Q: What does PBE+D3(BJ) give for a two-dimensional crystal of In2SeS (space group R3m) (4 monolayers)?
A: The mean distance to the nearest neighbour is 2.593 Å, the height between the outermost atoms is 29.82 Å and the mean spacing of the layers is 8.182 Å.

Q: What does PBE give for a (111)-oriented surface of Au (space group Fm-3m) (t_film = 7.2 Å)?
A: The mean distance to the nearest neighbour is 2.952 Å, the distance between the film's outermost nuclei is 4.835 Å and the shortest distance between two atoms is 2.952 Å.

Q: What does PBE+D3(BJ) give for a two-dimensional crystal of TiSnS2Se2 (space group Pm) (3 monolayers)?
A: The mean distance to the nearest neighbour is 2.505 Å, the height between the outermost atoms is 14.86 Å and the mean spacing of the layers is 5.920 Å.

Task: estimate the PBE result for a (10-10)-oriented surface of wurtzite InSb (t_film = 16.2 Å).
Answer: mean distance to the nearest neighbour 2.840 Å, distance between the film's outermost nuclei 14.13 Å and shortest distance between two atoms 2.781 Å

Task: estimate the r2SCAN result for a (110)-oriented surface of Sc4InN5 (space group I4/mmm) (t_film = 9.1 Å).
Answer: mean distance to the nearest neighbour 2.197 Å, distance between the film's outermost nuclei 6.944 Å and shortest distance between two atoms 2.166 Å

Task: estimate the PBE result for a (100)-oriented surface of GeSc2Te4 (space group I-4m2) (t_film = 5.9 Å).
Answer: mean distance to the nearest neighbour 2.783 Å, distance between the film's outermost nuclei 3.757 Å and shortest distance between two atoms 2.752 Å

Task: estimate the PBEsol result for a (110)-oriented surface of CoNiSi2 (space group P4/mmm) (t_film = 9.8 Å).
Answer: mean distance to the nearest neighbour 2.338 Å, distance between the film's outermost nuclei 7.988 Å and shortest distance between two atoms 2.253 Å

Task: estimate the PBE result for a (110)-oriented surface of Ti2CuAl (space group Pmmm) (t_film = 9.3 Å).
Answer: mean distance to the nearest neighbour 2.679 Å, distance between the film's outermost nuclei 7.299 Å and shortest distance between two atoms 2.650 Å

Task: estimate the PBEsol result for a (100)-oriented surface of FeCoB2 (space group I-4m2) (t_film = 4.4 Å).
Answer: mean distance to the nearest neighbour 1.917 Å, distance between the film's outermost nuclei 2.865 Å and shortest distance between two atoms 1.778 Å

Q: What does PBE+D3(BJ) give for a two-dimensional crystal of δ-GaSe (space group P63mc) (2 monolayers)?
A: The mean distance to the nearest neighbour is 2.462 Å, the height between the outermost atoms is 12.76 Å and the mean spacing of the layers is 7.947 Å.

Q: What does PBEsol give for a (110)-oriented surface of tetragonal CuZr2 (t_film = 9.0 Å)?
A: The mean distance to the nearest neighbour is 2.743 Å, the distance between the film's outermost nuclei is 6.625 Å and the shortest distance between two atoms is 2.715 Å.

Q: What does PBEsol give for a (0001)-oriented surface of MgAl2 (space group P-3m1) (t_film = 14.3 Å)?
A: The mean distance to the nearest neighbour is 2.920 Å, the distance between the film's outermost nuclei is 12.18 Å and the shortest distance between two atoms is 2.838 Å.

Task: estimate the PBE result for a (001)-oriented surface of FeCoNi (space group P2/m) (t_film = 18.2 Å).
Answer: mean distance to the nearest neighbour 2.439 Å, distance between the film's outermost nuclei 16.25 Å and shortest distance between two atoms 2.411 Å

Task: estimate the PBE result for a (100)-oriented surface of In3Ga2As5 (space group I-4m2) (t_film = 6.4 Å).
Answer: mean distance to the nearest neighbour 2.583 Å, distance between the film's outermost nuclei 4.886 Å and shortest distance between two atoms 2.494 Å

Task: estimate the PBEsol result for a (10-10)-oriented surface of L11 NiCu (space group R-3m) (t_film = 5.7 Å).
Answer: mean distance to the nearest neighbour 2.409 Å, distance between the film's outermost nuclei 4.802 Å and shortest distance between two atoms 2.351 Å

Q: What does PBEsol give for a (010)-oriented slab of WMo (thickness ≈ 9 Å, indexed as {110} in the underlying cubic cell, Ru substituted for the outermost Mo)?
A: The mean distance to the nearest neighbour is 2.618 Å, the height between the outermost atoms is 6.555 Å and the distance from a replaced site to the nearest atom of the rest of the film is 2.588 Å.